crystal  space group  theory  result  lab value
Ta2Hf2Y3LaN10  Pm  r2SCAN  mass density 8.81 g/cm³; signed distance to the hull of all other phases (positive above) 38 meV per atom; cohesive energy of the solid 6.86 eV atom⁻¹  -
YCuTe2 (yttrium copper telluride)  P-3m1  r²SCAN+rVV10  mass density 5.98 g/cm³; cohesive energy of the solid 4.35 eV atom⁻¹  -
ZnThSbN  P4/nmm  r²SCAN+rVV10  mass density 8.63 g/cm³; signed distance to the hull of all other phases (positive above) -74 meV per atom; cohesive energy of the solid 5.10 eV atom⁻¹  -
SrAgAs (strontium silver arsenide)  F-43m  PBEsol  mass density 5.97 g/cm³; signed distance to the hull of all other phases (positive above) 255 meV per atom; electronic DOS g(E_F) 0.00 per eV per atom  -
Bi2Ge3Se6  R-3m  r²SCAN+D4  mass density 6.53 g/cm³; signed distance to the hull of all other phases (positive above) 53 meV per atom  -
ditantalum silicide  I4/mcm  r2SCAN  mass density 13.49 g/cm³; signed distance to the hull of all other phases (positive above) -4 meV per atom; cohesive energy of the solid 7.47 eV atom⁻¹; electronic DOS g(E_F) 0.47 per eV per atom  density 13.56 g/cm³ (Al2Cu type)
CaAs2O6  P-31m  r2SCAN  mass density 4.59 g/cm³; signed distance to the hull of all other phases (positive above) -73 meV per atom; cohesive energy of the solid 4.70 eV atom⁻¹  -
Zr5Pd5Cu2Au8  P2/c  r2SCAN  mass density 13.18 g/cm³; signed distance to the hull of all other phases (positive above) 33 meV per atom; cohesive energy of the solid 4.81 eV atom⁻¹; electronic DOS g(E_F) 0.37 per eV per atom  -